Calculated properties

rev-vdW-DF2 predicts that the band of the symmetric As-H stretch of AsH2 bonded to Ge (mixed with the Si-H stretch of SiH bonded to three Si; one mode per cell) at the reacting site after the step AsH3(g) → AsH2* + H* (at two bonded surface atoms (bare Ge and bare Ge)) on otherwise H-covered Si(110) (1.3 nm² cell) (remark: the product may have lower forms) has a harmonic wavenumber of 2073 1/cm.